Calculations on a 2D slab of Al$_2$TeSe [R3m] (1L) with PBE+D3(BJ) (remark: doubtful) yield an electron affinity χ of 3.61 eV.
Calculations on the (110) surface of ZrPtSi [F-43m] (8.7 Å film) with PET-OMat-S+D3(BJ) (machine-learned potential) yield a surface energy of 2.39 J/m2.
Calculations on InAl$_2$GaO$_6$ [Cm] with GGA-PBE (remark: doubtful: it includes the strain energy of another functional's geometry) yield an energy of mixing ΔE$_{mix}$ (reference states: InGa$_3$O$_6$ and InAl$_3$O$_6$, both in space group Cm) of -1.151 meV/atom.
With r²SCAN, we obtain for a (11-20) slab of HfMoCN [P3m1] (thickness t = 8.9 Å) a workfunction of 4.06 eV.
Calculations on a B dopant on a N site in Ti$_4$C$_3$N [R-3m] (site fraction 1/4) with GGA-PBEsol yield an a of 3.033 Å, a cell length c of 29.66 Å, an average distance from the dopant site to its 6 nearest neighbors of 2.175 Å and a volume change per atom of 1.024 %.
With PBE+D3, we obtain for a (100) slab of rutile tin dioxide [P4$_2$/mnm] (thickness t = 7.2 Å) a surface energy of 1.33 J/m2.
With PET-OMat-S (machine-learned potential), we obtain for the (010) surface of Y2AlSnSi2 [C2/m] (6.2 Å film) a surface energy of 0.91 J/m2.
With rev-vdW-DF2, we obtain for a neutral N interstitial in BN [P-6m2] (36-atom cell) a cell spin magnetic moment of 0.998 Bohr magnetons and a largest atomic spin magnetic moment of 0.143 Bohr magnetons.